Simulation summary

formula & symmetry & system & method & remark & volume [Å³ per atom] \\
\hline
trigonal Bi₂CsIn₄Li & P3m1, #156 & - & PBEsol & - & 32 \\
orthorhombic CrSi₆V₂ & C222, #21 & - & PBEsol & - & 12 \\
Hf5AlRh4 & P4/mmm & at 4.5 GPa & r²SCAN & - & 17 \\
orthorhombic Cs₃H₄KPd₂ & Amm2, #38 & - & vdW-DF3-opt1 & - & 24 \\
cubic CoPt₇ & Fm3̄m, #225 & - & PET-OMat-S (machine-learned potential) & - & 15 \\
orthorhombic Co₂Fe₃Ni₆Pd & Pmm2, #25 & - & HSE12s & doubtful: the cell isn't fully relaxed & 13 \\
orthorhombic Au₄InY & Cmmm, #65 & - & r²SCAN & - & 21 \\
tetragonal Fe₃Hf₄Mn & P4/mmm, #123 & 4 GPa & PET-OMat-S (machine-learned potential) & - & 15 \\
orthorhombic CoNiZr₂ & Amm2, #38 & ε_[001] = -3%, uniaxial & PET-OMAD-S (machine-learned potential) & - & 16 \\
tetragonal GeHfY & P4/nmm, #129 & - & MACE-MPA-0 (machine-learned potential) & - & 23 \\
Ag3TeS3F & R3m & - & r²SCAN & - & 24 \\
Nb2Sn & I4/mmm & - & PBEsol & - & 19 \\